First-principles data

r2SCAN meta-GGA gives IrPdIn2 (#123) an average atomic basin volume of iridium from Bader analysis of 20.1 Å³, an average atomic basin volume of palladium from Bader analysis of 18.3 Å³ and an average atomic basin volume of indium from Bader analysis of 15.0 Å³.